Computed values

SrAg2InGa (space group Imm2), neutral Sr vacancy, 25-atom cell, from the pure elements by r²SCAN => defect formation energy 3.2 eV
hexagonal Mn6IrCo (space group P-6m2, hexagonal), neutral Mn monovacancy (site 2 of 2), 24-atom simulation cell, with respect to the elemental phases by HSE06 (remark: doubtful: it includes the strain energy of another functional's geometry) => defect formation energy 0.7 eV
orthorhombic ZrTa2N4 (space group Cmcm, orthorhombic), neutral Ta-on-Zr antisite defect, 42-atom simulation cell, with respect to the elemental phases by r2SCAN+SOC (remark: doubtful: it includes the strain energy of another functional's geometry) => defect formation energy 1.9 eV
YbAl2 (space group Fd-3m), neutral Al vacancy, 24-atom cell, Yb-rich by r2SCAN+D3(BJ)-ATM => defect formation energy 1.2 eV
tetragonal La2Ir4CuGa3 (space group P-4m2, tetragonal), neutral Ga-on-Ir antisite defect (site 1 of 3), 30-atom simulation cell, with respect to the elemental phases by r²SCAN => defect formation energy 0.8 eV
orthorhombic InGa2As3 (space group Pmm2, orthorhombic), neutral As-on-In antisite defect, 24-atom simulation cell, with respect to the elemental phases by AM05 (remark: doubtful: it includes the strain energy of another functional's geometry) => defect formation energy 1.6 eV
monoclinic PbCd2Se3 (space group C2/c, monoclinic), neutral Cd monovacancy (site 1 of 2), 36-atom simulation cell, with respect to the elemental phases by rev-vdW-DF2 (remark: doubtful: it includes the strain energy of another functional's geometry) => defect formation energy 1.7 eV
hexagonal CaPd2Sn (space group P6_3/mmc, hexagonal), neutral Ca monovacancy, 32-atom simulation cell, with respect to the elemental phases by HSE06 (remark: doubtful: it includes the strain energy of another functional's geometry) => defect formation energy 3.2 eV
tetragonal YFe2Ga2C (space group P4/mmm, tetragonal), neutral C-on-Ga antisite defect, 24-atom simulation cell, with respect to the elemental phases by PBEsol (remark: doubtful: the cell isn't fully relaxed) => defect formation energy 2.5 eV
monoclinic Hf6TiC5N2 (space group Cm, monoclinic), neutral N monovacancy (next to 3 Hf and 3 Ti), 42-atom simulation cell, with respect to the elemental phases by HSE06 (remark: doubtful: it includes the strain energy of another functional's geometry) => defect formation energy 2.5 eV
Y5Sc3 (space group P4mm), neutral Sc interstitial, 32-atom cell, Sc-rich by HSE06 (remark: doubtful: it includes the strain energy of another functional's geometry) => defect formation energy 1.1 eV
tetragonal Sc4TiN5 (space group I4/mmm, tetragonal), neutral Sc monovacancy (site 2 of 2), 50-atom simulation cell, with respect to the elemental phases by PBEsol => defect formation energy 6.3 eV
hexagonal Fr3As (space group P6_3/mmc, hexagonal), neutral O at an interstitial site, 24-atom simulation cell, with respect to the elemental phases by HSE06 (remark: doubtful: it includes the strain energy of another functional's geometry) => defect formation energy -0.9 eV
RuS (ruthenium monosulfide), neutral Ru monovacancy in a sheet, supercell of 36 atoms, under ruthenium-rich conditions by r2SCAN+SOC => defect formation energy 0.8 eV
cubic LiLuNiSn (space group F-43m, cubic), neutral O at an interstitial site, 32-atom simulation cell, with respect to the elemental phases by r²SCAN => defect formation energy -2.2 eV
orthorhombic Ti5Ta2Pd (space group Fmm2, orthorhombic), neutral O at an interstitial site, 32-atom simulation cell, with respect to the elemental phases by mBEEF (remark: doubtful: it includes the strain energy of another functional's geometry) => defect formation energy -5.3 eV